Simulation summary

Crystal & Space group & System & Functional & Valence band maximum below the vacuum level [eV] \\
\hline
CuGeO3 & P2/m & (10-1) surface & r2SCAN+U+rVV10 & 7.20 \\
chalcopyrite MgSnP$_{2}$ & - & (110) slab & r²SCAN & 5.67 \\
Li$_{4}$Zn$_{3}$S$_{5}$ & R3m & (11$\bar{2}$0) slab & r²SCAN & 5.71 \\
La$_{8}$Pd$_{9}$Se$_{12}$ & I$\bar{4}$2d & (001) slab & r²SCAN & 4.56 \\
RhGeTe & P2$_{1}$/c & (100) slab & r2SCAN+rVV10 & 5.19 \\
Os$_{2}$Te$_{3}$Se & P2$_{1}$ & (001) slab & r²SCAN & 4.93 \\
LuCuO$_{2}$ & R$\bar{3}$m & (01$\bar{1}$2) slab & r2SCAN+U+rVV10 & 5.15 \\
KLi2SbTe4 & I-42m & (101) surface & r2SCAN+rVV10 & 4.56 \\
MgZnO$_{2}$ & Cmmm & (110) slab & r²SCAN & 6.36 \\
In2TiO5 & Pnma & (101) surface & r²SCAN & 6.64 \\
AlWO$_{3}$(OH)$_{3}$ & P6$_{3}$ & (10$\bar{1}$0) slab & r2SCAN+rVV10 & 8.15 \\
TlScW2O8 & P2/c & (100) surface & r²SCAN & 6.33 \\
Ba3Nb4O13 & P4/mmm & (001) surface & r²SCAN & 9.52 \\
Sr$_{2}$PtO$_{4}$ & I4$_{1}$/acd & (001) slab & r²SCAN & 2.80 \\
Tl$_{2}$Sr$_{3}$O$_{4}$ & P$\bar{3}$m1 & (0001) slab & r2SCAN+rVV10 & 5.46 \\
SrSbO$_{3}$ & P2$_{1}$/c & (011) slab & r²SCAN & 3.38 \\